Calculated properties

compound; symmetry; system; theory; remark; result
CsSnBrCl2; P4/mmm; -; PET-MAD-S 1.6 (machine-learned potential); -; lowest ω_opt(Γ) (< 0 if imaginary) -42.59 1/cm
tantalum zirconium phosphide TaZr₂P₃; I4/mmm; -; PET-OMat-S (machine-learned potential); -; V/N 17.7 Å³ per atom
ZnS; P63mc; -0.8% biaxial strain in the (0001) plane; PET-MAD-S 1.6 (machine-learned potential); -; "E(ε) − E(0) 1.225 meV atom⁻¹; average in-plane stress (tensile positive) -1.264 GPa"
GeSi₄C₅; I4̄m2; -; r2SCAN0; -; theoretical band-gap energy 3.20 eV
indium scandium nitride InSc₃N₄; P6̄m2; -; r2SCAN meta-GGA; -; electron effective mass m* 0.28 m_e
Ba2TiMnO6; P4/mmm; -; DFT (PBE); not the ground state; theoretical band-gap energy 0.00 eV
ZnSiN₂; P3m1; -; PET-OMAD-S (machine-learned potential); -; bulk modulus 182 GPa
hafnium tantalum nitride Hf₂Ta₃N₅; R3̄m; fixed Hf₂W₃N₅ cell; DFT (PBEsol); -; electronic DOS in a window of about ±0.2 eV centered on the Fermi energy 0.359 states/eV per atom
AgBiO2; C2/m; -; DFT (PBEsol); -; closest interatomic contact involving bismuth 2.174 angstrom
Cd4SSe2Te; Pm; +2% biaxial strain in the (001) plane, other dimensions held; r2SCAN meta-GGA; doubtful: two programs disagree under PBEsol; E(ε) − E(0) 7.001 meV atom⁻¹
cobalt silicide CoSi; Fm3̄m; -; DFT (PBE); -; "electronic DOS in a window of about ±0.2 eV centered on the Fermi energy 0.754 states/eV per atom; relative energy vs. the P213 polymorph 708.4 meV atom⁻¹"
palladium zinc phosphide PdZnP₄; Pc; -2% strain applied along the [001] axis; HSE06@PBE; -; theoretical band-gap energy 0.94 eV